1. LaAl3 (Pmmn): DFT-LDA (remark: doubtful: it includes the strain energy of another functional's geometry) ΔE relative to P63/mmc 51.67 meV/atom